Computed values

CaVSi$_4$O$_{11}$ [Pna2$_1$] was studied in r²SCAN+U and HSE06 (remark: signs depend on the cell's orientation), where its piezoelectric matrix element e$_{15}$ (stress-charge form) equals 0.03 C m⁻², its piezoelectric matrix element e$_{24}$ (stress-charge form) equals 0.05 C m⁻², its piezoelectric matrix element e$_{31}$ (stress-charge form) equals 0.05 C m⁻², its piezoelectric matrix element e$_{32}$ (stress-charge form) equals 0.02 C m⁻² and its piezoelectric matrix element e$_{33}$ (stress-charge form) equals 0.25 C m⁻².
Within HSE06+SOC, p-type conduction in barium magnesium carbonate [R-3c] is found to have a maximum S²σ/τ at 300 K of 7.2 ×10¹⁰ W/(m K² s), a maximum S²σ/τ at 600 K of 18 ×10¹⁰ W/(m K² s) and a maximum S²σ/τ at 900 K of 27 ×10¹⁰ W/(m K² s).
Within HSE06+SOC, Sr$_3$SiO [Imma] is found to have a ratio of electrical conductivity to relaxation time at 300 K without doping of 1.4e-05 ×10¹⁸ per Ω m s, a ratio of electrical conductivity to relaxation time at 600 K without doping of 0.014 ×10¹⁸ per Ω m s and a ratio of electrical conductivity to relaxation time at 900 K without doping of 0.18 ×10¹⁸ per Ω m s.
Ba$_3$InRhO$_6$ [R-3c] (at 300 K) was studied in r2SCAN meta-GGA, where its lattice heat conductivity equals 5.8 W/m·K, its lattice thermal conductivity without isotope scattering equals 5.9 W/m·K, its κ$_{ph}$ with boundary scattering for 100 nm grains equals 4.0 W/m·K, its lattice component of thermal diffusivity equals 2.6 mm²/s, its constant-volume heat capacity equals 2.23 MJ/(m³ K) and its anharmonic phonon line width in % of frequency (heat-capacity-weighted average) equals 1.9.
Within r2SCAN meta-GGA, Hf2V3Ni [R-3m] is found to have a median phonon energy weighted by contribution to the resistivity at 77 K of 13 meV.
RbBe$_2$PH$_2$ [Cmcm] (at 300 K) was studied in r2SCAN meta-GGA, where its phonon frequency at which cumulative κ$_{lat}$ reaches 50% of the total equals 148 cm⁻¹ and its phonon frequency at which cumulative κ$_{lat}$ reaches 90% of the total equals 499 cm⁻¹.
Within r²SCAN+SOC, electrons in InSbTe2 [R3m] (remark: The undoped crystal's own electrons and holes change the coefficient by 10 μV/K or more up to 10²⁰ per cm³ at 300 K, up to 10²⁰ at 600 K and up to 10²⁰ at 900 K, and the second set's often at heavier doping and lower temperature too. Those values, of which some even have their sign reversed, hang on the overlap, and on giving electrons and holes the same relaxation time. r2SCAN can close a real gap. HSE06 gives these bands no gap) is found to have a Seebeck coefficient α for a doping density of 1e+18/cm³ at 600 K of 12 μV K⁻¹, a Seebeck coefficient α for a doping density of 1e+19/cm³ at 600 K of 6 μV K⁻¹, a Seebeck coefficient α for a doping density of 1e+20/cm³ at 600 K of -57 μV K⁻¹ and a Seebeck coefficient α for a doping density of 1e+21/cm³ at 600 K of -78 μV K⁻¹.
N-type carriers in Hg$_2$GeO$_4$ [Fddd] was studied in r²SCAN+SOC, where its Seebeck coefficient α for a doping density of 1e+18/cm³ at 900 K equals -540 μV K⁻¹, its Seebeck coefficient α for a doping density of 1e+19/cm³ at 900 K equals -343 μV K⁻¹ and its Seebeck coefficient α for a doping density of 1e+20/cm³ at 900 K equals -160 μV K⁻¹.
Bi2GeSe4 [R-3m] was studied in HSE06+SOC, where its intrinsic charge-carrier density (n$_i$, 300 K) equals 3.9e+15 cm⁻³, its intrinsic charge-carrier density (n$_i$, 600 K) equals 4.6e+17 cm⁻³ and its intrinsic charge-carrier density (n$_i$, 900 K) equals 4.1e+18 cm⁻³.
N-type carriers in barium gallate [Ama2] was studied in r²SCAN+SOC, where its Seebeck coefficient α for a doping density of 1e+18/cm³ at 600 K equals -463 μV K⁻¹, its Seebeck coefficient α for a doping density of 1e+19/cm³ at 600 K equals -268 μV K⁻¹ and its Seebeck coefficient α for a doping density of 1e+20/cm³ at 600 K equals -103 μV K⁻¹.
Within HSE06+SOC, n-type carriers in CuSiAsS [R3m] is found to have a (S²σ/τ)_max at T = 600 K subject to abs(S) ≥ 100 μV/K of 49 ×10¹⁰ W/(m K² s).
Ba$_3$Se$_2$S [C2/c] was studied in r²SCAN+rVV10, where its specific heat at constant volume at 298 K equals 0.242 J g⁻¹ K⁻¹.